First-principles data

Q: What does rev-vdW-DF2//r²SCAN+rVV10 give for AlMeCl2 adsorbed on α-cristobalite SiO2(101) with 2.4 OSiMe3 and 2.4 OH per nm² (intact molecule, surface coverage 0.61 nm^-2) (remark: not checked against measurements; distant slab atoms move, so it may depend on the cell's size; one of several forms of this termination; counts from the monomer, though the vapour can be largely dimers)?
A: The E_slab+ads − E_slab − E_ads,free is -1.19 eV.

Q: What does ωB97M-V//ωB97X-D3(BJ) give for the gas-phase dissociative ionization e⁻ + Ni(MeCp)H → Ni(MeCp) + H⁺ + 2 e⁻ (remark: not checked against measurements)?
A: The reaction threshold energy from thermochemistry at 0 K is 16.27 eV.

Q: What does transition-state theory on ωB97M-V//r²SCAN+rVV10 give for butanethiol adsorbed on aminated (001) facet of monoclinic HfO₂ with bridge sites occupied by NH₂ at 3.8 groups/nm² and OH at 3.8 groups/nm² (1.06 nm² supercell, gas pressure 10 Pa) (remark: not checked against measurements; the slab has a lower form)?
A: The log10(equilibrium coverage) of the molecularly adsorbed species at 250 °C, as a fraction of sites and with reactions neglected is -5.7.

Task: estimate the scalar-relativistic r²SCAN result for an isolated system of one neutral helium atom and one neutral cadmium atom (different orbitals for different spins, lowest state found).
Answer: twice the total spin projection (2S_z) at 0.7 Å 0.00, twice the total spin projection (2S_z) at 0.8 Å 0.00, twice the total spin projection (2S_z) at 0.9 Å 0.00, twice the total spin projection (2S_z) at 1 Å 0.00, twice the total spin projection (2S_z) at 1.1 Å 0.00 and twice the total spin projection (2S_z) at 1.2 Å 0.00

Task: estimate the scalar-relativistic CCSD(T) result for an isolated system of one neutral helium atom and one neutral indium atom (lowest-energy state found, with respect to the isolated atoms) (remark: not checked against measurements).
Answer: two-body interaction energy at 1.3 Å separation 6.819 eV, two-body interaction energy at 1.4 Å separation 4.708 eV, two-body interaction energy at 1.5 Å separation 3.308 eV, two-body interaction energy at 1.6 Å separation 2.361 eV, two-body interaction energy at 1.8 Å separation 1.244 eV and two-body interaction energy at 2 Å separation 0.670 eV

Task: estimate the ωB97M-V/SMD//B3LYP-D4 result for water-solvated SiF₃-CH₂SiH₃ (reactant, before attack at the bond written as a dash).
Answer: Wiberg bond order between the central Si and the leaving C 0.83, q_IAO(central Si) 2.04 e, charge of the departing C atom in the intrinsic atomic orbital basis -1.17 e, orbital energy of the HOMO -11.621 eV and LUMO energy level (E_LUMO, potentially a diffuse state) 0.844 eV

Task: estimate the r²SCAN+rVV10 result for the reaction OH* + MeSO3H → O3SMe* + H2O (surface group's replacement) on hydroxylated bixbyite In₂O₃(111) (3.4 bridging OH nm⁻²) (surface cell area 1.78 nm²) (remark: the saddle covers only a later part of the step).
Answer: ΔZPE‡ from the initial state of the path -0.03 eV and difference in zero-point energy between the transition state and the separated reactants 0.02 eV

Q: What does r²SCAN+rVV10//rev-vdW-DF2 give for the reaction BH2* → BH* + H* on W(110) (remark: not checked against measurements)?
A: The reaction energy relative to isolated adsorbed species, without coadsorbate interactions is -0.06 eV.

Q: What does LC-ωPBE-D3(BJ)/SMD//B3LYP-D4 with no outer waters give for the aqueous complexation reaction [TiO(H₂O)₅]2+ + C₄H₆O₆ = [TiO(C₄H₆O₆)(H₂O)₄]2+ + H₂O (ligand, in any protonation state: L-tartrate) (remark: not checked against measurements, and ωB97M-V/SMD's mean absolute error on binding constants is 8.1 log units)?
A: The log K at 25 °C is -2.6.

Task: estimate the HSE result for Cd on Al's site in α-Al2O3 (space group R-3c) (in its lowest form at each charge) (remark: not checked against measurements).
Answer: relaxation volume at charge +1, Fermi level at the top of the valence band 10.5 Å^3 and relaxation volume ΔV_rel of the +1 charge state, Fermi energy at the conduction band edge 18.8 Å^3

Task: estimate the r²SCAN+rVV10//rev-vdW-DF2 result for the reaction CN* → C* + N* on Si-terminated IrSi(011) (axes b < a < c) (remark: the same calculation in rev-vdW-DF2 missed its lab check; the barrier may be too low, as DFT didn't follow the whole path).
Answer: barrier height from the adsorbed reactant to the transition state 3.23 eV

Q: What does ωB97M-V/SMD//B3LYP-D4 give for the aqueous cleavage of the Ga-O bond of Ga(OH)2(H2O)-OSn(OH)3 (a cluster model of an oxide of In, Ga, Zn or Sn, such as IGZO or ITO) by HF (3 further explicit waters, etchant at 1 mol/L, a path on which the metal first binds the new group) (remark: this method missed its lab check; the metal has fewer neighbors than in many solids, so may react far more easily than its film; the metal may hold too few waters; ωB97M-V's barriers on metals are below measured ones; forms with a further bridge, which can be much lower, were left out)?
A: The gas-phase electronic component of the free-energy barrier at 25 °C is 23.6 kJ/mol, the solvation contribution to the Gibbs free energy of activation (implicit solvent, 25 °C) is 13.2 kJ/mol, the ZPE contribution to ΔG‡ at 25 °C is 3.2 kJ/mol, the thermal enthalpy contribution to ΔG‡ at 25 °C is -6.3 kJ/mol and the activation entropy term −TΔS‡ at 25 °C is 14.1 kJ/mol.

Q: What does HSE06+rVV10 on r²SCAN+rVV10 geometries give for single W atom on freestanding monolayer 1H-MoS₂ with an O_S substitutional defect in the upper face (remark: not checked against measurements; the atom pulls one of the sheet's from its place; assumes that the spin changes freely; a lower state that displaces an atom of the sheet isn't counted)?
A: The out-of-plane migration barrier through the layer, starting at the deepest site is 3.41 eV.

Task: estimate the r²SCAN result for an O atom (bonded to 1 In, 1 Ga and 1 Zn; 3.07 Å from the defect) at an O vacancy holding one H (charge +1; as H on metal; the missing O was bonded to 1 In, 1 Ga and 1 Zn; nearest metals Zn at 1.7 Å, Ga at 2.0 Å, In at 2.6 Å, Ga at 3.1 Å and Ga at 3.2 Å) in amorphous In-Ga-Zn oxide (In:Ga:Zn = 1:3:2) (remark: not checked against measurements; a learned potential made the glass; without the cell's charged background, about 0.2 eV higher per unit of positive charge; with the core hole its sign may differ).
Answer: initial-state O 1s core-level binding energy shift relative to the O average in the defect-free film 0.13 eV and initial-state ΔBE(O 1s) vs. the same atom without the defect 0.21 eV

Q: What does r²SCAN on r²SCAN+rVV10 geometries give for the reaction Si-N + H2O → Si-OH + H-N of one molecule with one Si-N bond in amorphous Si₃₆N₂₂C₂₈H₅₄ (SiCN:H, [H] = 39 at.%) (minimum over the sampled bonds of this type) (remark: the same calculation in r2SCAN+rVV10 missed its lab check on reaction energies; the glass is a bond-switching model)?
A: The reaction energy relative to the gas-phase molecule and the pristine glass (negative = exothermic) is -1.59 eV.

Task: estimate the HSE06-D3(BJ)//r²SCAN+rVV10 result for the etch step *ZnCl + HCl(g) → *ZnCl-Cl + H (on 1 O) (HCl splitting its H-Cl bond; once the site has reacted with 1 HCl) on adsorbate-free amorphous InGaZnO₄ (at a site with one Zn that starts bonded to O at 1.96, O at 1.97, O at 2.05 and Cl at 2.30 Å, 1.16 nm² cell) (remark: one patch of a glass that a learned potential made; the reference surface relaxed to a lower form).
Answer: calculated thin-slab energy gap before the reaction step, taking surface states into account 2.86 eV, vacuum-aligned HOMO level of the starting slab -7.83 eV, LUMO level of the slab before the etch step (E_vac = 0) -4.96 eV, calculated thin-slab band gap including surface states at the transition state 2.85 eV and calculated band gap of the thin slab with adsorbed products, including surface states 2.74 eV

Q: What does r²SCAN+rVV10 give for the reaction Hf(NMe2)4 → C8H23HfN4* + H* (by C-H scission; Hf(NMe2)4 = tetrakis(dimethylamido)hafnium) at a full inhibitor layer of methanethiol (bound by MeSH → CH3S* + ½ H2; 6.1 per nm²) on pristine Cu(111) (1.48 nm² surface unit cell) (remark: an unconfirmed saddle; the inhibitors move aside, over an unknown barrier)?
A: The Bader charge of the reacting Cu atom at the transition state is 0.08 e, the Bader charge of the reacting C atom at the transition state is 0.54 e and the Bader charge of the reacting H atom at the transition state is -0.18 e.

Q: What does scalar-relativistic r²SCAN give for an isolated system of one neutral fluorine atom and one neutral chlorine atom (different orbitals for different spins, lowest state found)?
A: The ⟨S²⟩(R = 0.8 Å) is 0.00, the ⟨S²⟩(R = 0.9 Å) is 0.00, the ⟨S²⟩(R = 1 Å) is 0.00, the ⟨S²⟩(R = 1.1 Å) is 0.00, the ⟨S²⟩(R = 1.2 Å) is 0.00 and the ⟨S²⟩(R = 1.3 Å) is 0.00.

Q: What does r²SCAN give for an O atom (neighbours Ga at 1.82 Å (which has 4 O), Ga at 1.89 Å (4 O), In at 2.31 Å (4 O); 2.71 Å from the defect) at an O vacancy (charge +1; the missing O was bonded to 1 In and 2 Ga; nearest metals In at 1.2 Å, Ga at 2.6 Å, Ga at 3.1 Å, Ga at 3.3 Å and Zn at 3.4 Å) in amorphous 1:4:1 indium-gallium-zinc oxide (remark: not checked against measurements; a learned potential made the glass; this form is never the stable one in HSE06)?
A: The ¹⁷O isotropic hyperfine coupling constant is -95.0 MHz, the principal value of A(¹⁷O) with the smallest magnitude is -84.0 MHz, the ¹⁷O hyperfine tensor eigenvalue of second-largest magnitude is -84.0 MHz and the principal ¹⁷O hyperfine coupling constant of largest magnitude is -117 MHz.

Task: estimate the r²SCAN+rVV10 result for H₂O₂ adsorbed at the bare (110) facet of InP (intact molecule, surface coverage 0.68 nm^-2) (remark: at best metastable, as a reacted form is lower in r2SCAN+rVV10).
Answer: net atoms-in-molecules (Bader) charge on the adsorbate -0.07 e and ΔE_vac on adsorption 0.14 eV

Task: estimate the RPBE result for Ta2 cluster adsorbed on the bare TiN(111) surface with Ti termination (lowest total energy among the structures sampled, no cluster-surface reaction) (remark: the same calculation in r2SCAN+rVV10 missed its lab check; the slab's magnetism may be an artefact).
Answer: excess energy per atom relative to the bulk metal 1.30 eV and E_b = (E_slab + n E_atom − E_cluster/slab)/n 6.18 eV

Task: estimate the rev-vdW-DF2 result for the reaction MoO(CH3)Cl2* → Mo(CH3)Cl2* + O* on Mo(110) (remark: this method missed its lab check; a bond is so stretched that an adsorbate may be little more than its pieces; an earlier saddle may be higher; further bonds break past the saddle).
Answer: barrier height from the adsorbed reactant to the transition state 0.14 eV

Task: estimate the r²SCAN+rVV10//rev-vdW-DF2 result for SiCl₂(ads) on Mo₅Si₃(110) with Si termination (remark: the same calculation in rev-vdW-DF2 missed its lab check).
Answer: chemisorption or physisorption energy (negative if bound) -2.89 eV and formation energy w.r.t. HCl(g) + SiH₄(g) + H₂(g) -2.80 eV

Measurements on Ni2ScAl (Fm-3m) find a = 5.99 Å (MnCu2Al type).
Task: estimate the RPBE result for L21 Ni₂ScAl.
Answer: cell length a 6.116 Å

Q: What does harmonic transition-state theory on r²SCAN+rVV10//rev-vdW-DF2 give for EtCp(ads) + O(ads) → cyclo[C(CH₂CH₃)CCHCHCH](ads) + OH(ads) on Ru(10-15) (remark: the same calculation in rev-vdW-DF2 missed its lab check on barriers)?
A: The log10 of the forward rate constant in site⁻¹ s⁻¹ at 200 °C and unit coverages is -2.6, the log10 of the forward rate constant in site⁻¹ s⁻¹ at 300 °C and unit coverages is 0.1, the log10 of the forward rate constant in site⁻¹ s⁻¹ at 400 °C and unit coverages is 2.1 and the base-10 logarithm of the per-site reverse rate constant in s⁻¹ at 300 °C and unit coverages is -0.5.

Q: What does r²SCAN give for Alᵢ diffusion in hexagonal molybdenum monophosphide (MoP) (space group No. 187)?
A: The Bader charge on Al in the most stable configuration is 2.12 e, the Al magnetic moment in the lowest-energy configuration is 0.0 μ_B, the ΔV_rel (ground state) is 15.7 Å^3, the shortest Al-P distance in the lowest-energy state is 2.15 Å and the shortest Al-Mo distance in the lowest-energy state is 2.51 Å.

Q: What does PBEsol on r²SCAN geometries give for a primary N recoil in trisilicon tetranitride (Si₃N₄) (one simulation in a 182-atom β-Si₃N₄ cell at 0 K, 17.2 eV transferred to an atom outside the threefold axes with 3 bonds to Si, momentum tilted approx. 3° from [-1010] and 55° from the direction of a bonded neighbour, N atom at forward distance 4.1 Å and lateral offset 0.5 Å) (remark: not checked against measurements)?
A: The stored energy E_stored of the displacement damage after structural relaxation is 9.53 eV.

Task: estimate the r²SCAN result for an In atom (neighbours O at 2.13, 2.14, 2.16, 2.22 and 2.25 Å; H at 1.87 Å; nearest metal Ga at 3.07 Å; 1.87 Å from the defect) at interstitial H (charge -1; as H on metal; nearest metals In at 1.9 Å, In at 2.0 Å, In at 2.8 Å, In at 3.1 Å and In at 3.4 Å) in amorphous 2:2:1 indium-gallium-zinc oxide (remark: such values missed their lab check, which had only other elements; a learned potential made the glass; usually not the lowest form at this charge; the sign means little, as η is near 1).
Answer: ¹¹⁵In quadrupolar coupling constant C_Q 120 MHz and quadrupolar asymmetry parameter η_Q 0.95

Q: What does r²SCAN on HSE06 geometries give for Hfᵢ in elemental silicon-I (charge +1, spin 3/2, about Td symmetry, nucleus: Si with 4 Si at 2.36 Å, 8.06 Å from the atom with the most spin, mean of 24 alike)?
A: The integrated spin magnetization in the atom's Voronoi volume is 0.005 electrons.

Task: estimate the HSE06 on r²SCAN+rVV10 geometries result for wurtzite GaN doped with 8.33% Y on the cation sites (film orientation (0001), biaxial strain -3%, one Ga₄₄Y₄N₄₈ SQS, switching path: uniform, via layered hexagonal) (remark: not checked against measurements).
Answer: polarization reversal barrier 599.3 meV per formula unit

Q: What does HSE06 (partly with r²SCAN force constants) + T-matrix and Boltzmann transport give for Se_C in 3C-carborundum (charge state +2, free-carrier scattering neglected, defect concentration 1 × 10²⁰ cm⁻³) (remark: the same calculation in r2SCAN missed its lab check on dopants that give free carriers; the defect's scattering is probably a little low)?
A: The mean phonon-defect scattering rate τ⁻¹ at a frequency of 2 THz is 0.52 ns⁻¹, the mean phonon-defect scattering rate τ⁻¹ at a frequency of 3 THz is 4.1 ns⁻¹, the mean phonon-defect scattering rate τ⁻¹ at a frequency of 4 THz is 31 ns⁻¹, the mean phonon-defect scattering rate τ⁻¹ at a frequency of 6 THz is 280 ns⁻¹, the mean phonon-defect scattering rate τ⁻¹ at a frequency of 8 THz is 100 ns⁻¹ and the mean phonon-defect scattering rate τ⁻¹ at a frequency of 12 THz is 100 ns⁻¹.

Q: What does HSE06 on r²SCAN geometries give for an O atom (bonded to 1 In and 3 Zn; 2.59 Å from the defect) at an O vacancy (charge 0; the missing O was bonded to 1 In and 3 Zn; nearest metals In at 1.5 Å, Zn at 1.7 Å, Zn at 2.4 Å, Zn at 2.4 Å and In at 3.4 Å) in non-crystalline In-Zn oxide of metal composition In:Zn = 1:1 (remark: such values missed their lab check; a learned potential made the glass)?
A: The ¹⁷O quadrupolar coupling constant C_Q is -3.81 MHz.